DFT results

compound & system & theory & remark & result \\
\hline
reaction MoH2Cp2* → MoH2(Cp)* + (Cp)* on Mo(321) & - & harmonic transition-state theory on RPBE//rev-vdW-DF2 & the saddle has no imaginary mode on a rigid slab; it probably has a faster way to split & decadic logarithm of the forward rate coefficient in s⁻¹ at 200 °C 13.0; decadic logarithm of the forward rate coefficient in s⁻¹ at 300 °C 13.0; decadic logarithm of the forward rate coefficient in s⁻¹ at 400 °C 12.9; log10 of the reverse reaction rate per site in s⁻¹ at unit coverages and 300 °C 0.1; log₁₀ of the surface reaction probability per collision from the gas phase at 300 °C 0.0 \\
1H-WS$_{2}$ monolayer, free-standing, with two side-by-side S vacancies in the upper S plane and one Na atom & where it lands from below & r2SCAN+rVV10 & - & net Bader charge of Na 0.90 e; m$_{Hirshfeld}$(Na) 0.00 μ_B; total magnetisation 1 μ_B; closest Na–S distance 2.74 Å \\
wurtzite Zn$_{0.67}$Mg$_{0.33}$O doped with La (12.5% of cation sites), charge-compensated by cation vacancies (6.25% of cation sites) & stress-free, one quasi-random Zn23Mg16La6O48 cell & DFT (PBEsol) & the same calculation in r2SCAN+rVV10 missed its lab check & basal-plane high-frequency permittivity ε$_{∞}$,11, 3 ∥ c 4.07; optical dielectric constant along the c-axis 4.12 \\
Si(100)-(2×1), with one Cl on each dimer atom & C atom (bonded to H, C and N; one of 2 alike) of intact adsorbed 1,3-dimethylimidazol-2-ylidene, coverage 0.85 per nm² & r2SCAN ΔSCF on r2SCAN+rVV10 geometries & not checked against measurements; a bond of the surface opens & initial-state part of the C 1s shift (relative to C bonded to H, C and N in gaseous IMe) 2.51 eV \\
α-cristobalite SiO$_{2}$(101) slab with single (Q3) silanols at a coverage of 4.9 nm⁻² & surface O atom (bonded to H and Si, and to Al of the adsorbate; level with the adsorbate-free surface's top heavy atom) beside intact adsorbed AlHMe2, coverage 0.61 per nm² & r2SCAN+rVV10 & - & bonded O–H distance 0.97 Å; bonded O–Si distance 1.68 Å; bond length between surface O and adsorbate Al 1.97 Å \\
non-crystalline In-Zn oxide of metal composition In:Zn = 1:5 & Zn atom (bonded to 4 O; 3.92 Å from the defect) at an O vacancy holding one H (charge +1; as H on metal; the missing O was bonded to 4 Zn; nearest metals Zn at 2.0 Å, Zn at 2.1 Å, Zn at 2.2 Å, Zn at 2.6 Å and Zn at 3.6 Å) & r2SCAN meta-GGA & such values missed their lab check; a learned potential made the glass; includes a lasting rearrangement of the glass & ⁶⁷Zn NMR quadrupolar coupling parameter C_Q -20.1 MHz; η$_{Q}$ 0.50 \\
single adatom of Ru on the W(110) substrate capped with one pseudomorphic Mo layer & - & DFT (PBEsol) & not checked against measurements; the added element's arrangement is assumed & adatom migration barrier for hopping in the most favorable direction 0.745 eV \\
Co native oxide surface model: wurtzite CoO(0001), 5.7 OH/nm², all bridging & reaction MoCl5 → MoCl4* + Cl*, 1.40 nm² cell & r2SCAN+rVV10 & other bonds change too & Mo–O separation at the saddle point for the bond that forms 1.72 Å; Cl–Co separation at the saddle point for the bond that forms 2.25 Å; Mo–Cl separation at the saddle point for the bond that breaks 3.45 Å; lower limit of the transition-state imaginary frequency 47 cm-1; ZPE correction to the transition-state energy, relative to the separated reactants 0.03 eV \\
a Si dangling bond (backed by three O) with added OH near the interface of SiO2 on Si(110) & 4.3 Å into the amorphous SiO2 from interface 2 & HSE06 hybrid DFT & one site in one model; the site was built around H, so may be tight; a lower structure may be missing; not checked against measurements & OH-radical binding energy (bound if >0), q = 0 before and after binding 5.94 eV; binding energy (positive if bound) relative to a free OH radical (Fermi level at the VBM of Si) 5.09 eV; binding energy (positive if bound) relative to a free OH radical (Fermi level at mid-gap of Si) 5.66 eV; binding energy (positive if bound) relative to a free OH radical (Fermi level at the CBM of Si) 5.94 eV \\
initially bare bixbyite In2O3(111), after replacing 10.1 O per nm² by S & 1.78 nm² cell & r2SCAN+rVV10 & a rebuilt layer, which a real surface needn't reach & valence band maximum of the slab's upper half relative to vacuum -6.71 eV; vacuum-referenced CBM projected on the upper half of the slab -4.61 eV \\
wurtzite-structure Al$_{0.75}$Sc$_{0.25}$N with 8.33% of its cation sites occupied by In & stress-free, one quasi-random Al32Sc12In4N48 cell & r2SCAN+rVV10 & this method missed its lab check & electromechanical coupling coefficient k_t² 13.8 % \\
tausonite (SrTiO$_{3}$) & P atom occupying a Ti lattice site & HSE06 hybrid DFT & this method missed its lab check & upper limit of the stable charge-state range 1 e; lowest stable charge state q 0.00 e \\